[MoO(NH2OH)(OH)3] in water (distorted square pyramidal, doublet, ligand bound by 1 O on N, protonated at amine N; ligand, in any protonation state: hydroxylamine) was studied in B3LYP-D4/C-PCM with no outer waters, where its bond length from Mo to the ligand's O on N equals 2.054 Å, its Mo–O_oxo distance equals 1.697 Å, its shortest Mo–OH bond length equals 1.953 Å and its maximum Mo–OH bond distance equals 1.970 Å.